Compound; Space group; System; measured; Theory; Remark; Result
(001) V₂CaO₆ surface; C2/c; 11.1 Å thick film; -; DFT-LDA; -; IP 7.16 eV
(001) AlVO₃ surface; P2₁/m; 14.0 Å thick film; -; HSE06 hybrid DFT; not the ground state; maximum atom-resolved spin moment 1.693 Bohr magnetons
PdNb2Se6; C2/m; neutral Se vacancy (site 2 of 3), 27-atom cell, from the pure elements; -; r2SCAN meta-GGA; doubtful: it includes the strain energy of another functional's geometry; E_f 2.09 eV
SnGa₂Sr₅; Fmmm; neutral missing Sr atom (v_Sr) (8-fold site), 32-atom supercell, referenced to the pure elements; -; r2SCAN-L; doubtful: it includes the strain energy of another functional's geometry; E_f 1.46 eV
ZnRh₂Y₂; Immm; -; -; r2SCAN meta-GGA; -; "lattice parameter a 4.109 Å; b-axis length 5.865 Å; lattice parameter c 8.210 Å; density ρ 7.536 g/cc; mean nearest-neighbour (NN) spacing 2.697 Å; minimum nearest-neighbour distance 2.569 Å"
gray antimony (Sb); -; substitutional Al (Al_Sb), 1 out of 32; -; r2SCAN meta-GGA; -; ΔE_sub 0.28 eV
(101̄0) hexagonal close-packed Sn surface; -; 11.7 Å thick film; Sn (β, I41/amd): work function 4.39 eV (photoelectric threshold); HSE06 hybrid DFT; doubtful; WF 4.23 eV
Fe₄MnSc; F4̄3m; -; -; r2SCAN+rVV10; -; "DOS within ~0.4 eV of EF 1.127 states/eV per atom; spin polarisation of the electronic states near the Fermi level -55.02 %; maximum atom-resolved spin moment 3.813 Bohr magnetons"
Fe2Co3; R-3m; (0001) surface, 10.1 Å film; -; r2SCAN meta-GGA; not the ground state; net magnetization 2.18 Bohr magnetons per atom
Ga₃YLa₂N₆; C2; -; -; SOGGA; -; "direction-averaged hole mass mh (harmonic mean) 1.542 mₑ; formation energy referenced to the P3121 phases of LaGaN₂ and YGaN₂ 2.560 meV/atom"
ordered PtS₀.₇₅Se₀.₇₅Te₀.₅; Cm; 2D sheet, 1L; -; rVV10; doubtful; electron affinity χ 5.39 eV
La₃Ba₅S₈; R3̄m; substitutional Se impurity at the S site (Se_S) (next to 4 Ba and 2 La), 1 out of 16; -; r2SCAN+D3(BJ)-ATM; -; ΔE_sub 0.39 eV
anorpiment (As2S3); P-1; Si substituting for As (site 1 of 4), 1 in 16; undoped As2S3 (phase not stated): band gap 2.44 eV; B3LYP; -; "calculated widest band gap in the vicinity of the Fermi level 1.873 eV; calculated HOMO-LUMO energy gap ΔEHL 1.873 eV; total spin moment ms of the cell 1 Bohr magnetons; maximum atom-resolved spin moment 0.251 Bohr magnetons"
(100) MnAuCs₂Br₆ surface; I4/mmm; 15.4 Å thick film; -; HSE06 hybrid DFT; -; calculated band gap 1.49 eV
(110) RuCr₃ surface; P4/mmm; 6.0 Å thick film; -; r2SCAN meta-GGA; doubtful; net magnetization 0.47 Bohr magnetons per atom
CoCuF6; R-3; Fe substituting for Co, 1 in 4; -; r2SCAN meta-GGA; doubtful; "lattice parameter a 4.959 Å; lattice parameter c 13.18 Å; average nearest-neighbor distance at the 6-coordinate dopant site 1.896 Å; change in average atomic volume 1.123 %"
ScGaAl6N8; Pm; neutral N vacancy (site 2 of 8), 32-atom cell; -; r2SCAN meta-GGA; -; "calculated widest band gap in the vicinity of the Fermi level 1.127 eV; calculated HOMO-LUMO energy gap ΔEHL 0.281 eV"
Y4SiAs2Se; I-4m2; (100) surface, 11.5 Å film; -; r2SCAN meta-GGA; -; WF 3.84 eV
GaRhLa; P6₃/mmc; neutral missing Rh atom (v_Rh), periodic cell with 24 atoms; -; r2SCAN meta-GGA; -; DOS within ~0.4 eV of EF 0.774 states/eV per atom
HfNbCSn; -; (101̄0)-oriented slab, ca. 8 Å thick; -; r2SCAN meta-GGA; -; WF 3.86 eV
SnPd; -; (110)-oriented slab, ~10 Å thick, outermost Sn replaced by Si; -; r2SCAN meta-GGA; -; WF 4.46 eV
(110) NiCo₂Rh surface; P4mm; 7.2 Å thick film; -; r2SCAN meta-GGA; -; "mean nearest-neighbour (NN) spacing 2.425 Å; extent of the slab's atomic coordinates along the surface normal 5.620 Å; minimum nearest-neighbour distance 2.379 Å"
Sn₅Ge₇; P4̄m2; -; -; TM; -; DOS within ~0.4 eV of EF 0.096 states/eV per atom
vacancy-ordered double perovskite Cs2TeBr6; Fm-3m; (111) surface, 12.6 Å film; -; DFT-LDA; -; electron affinity χ 4.05 eV
TiO₂; -; (001)-oriented slab, ca. 7 Å thick; -; HSE06 hybrid DFT; -; calculated minimum direct band gap 3.195 eV
(010) AlCa₂Si surface; Amm2; 15.5 Å thick film; -; GGA-PBEsol; -; calculated band gap 0.00 eV
Sn₂Au₅Sb₂; C2/m; -; -; HSE06 hybrid DFT; -; DOS within ~0.2 eV of EF 0.322 states/eV per atom
SrFeO6I; P312; -; -; GGA-PBEsol; not the ground state; compression modulus 94 GPa
TiGaAl; I41/amd; Mn substituting for Ti, 1 in 8; -; r2SCAN meta-GGA; -; "lattice parameter a 3.936 Å; lattice parameter c 24.00 Å; average nearest-neighbor distance at the 12-coordinate dopant site 2.794 Å; change in average atomic volume -0.552 %"
SnClBr; Pnma; neutral Br-on-Cl antisite defect (Br_Cl), 24-atom supercell, referenced to the pure elements; -; DFT-LDA; -; E_f 0.29 eV
Ta4NbW5; P4/mmm; -; -; PET-MAD-S 1.6 (machine-learned potential); -; mean atomic volume 16.9 A^3/atom
(110) Cu₄Pt₅W surface; P4/mmm; 3.9 Å thick film; -; vdW-DF; -; DOS within ~0.2 eV of EF 0.959 states/eV per atom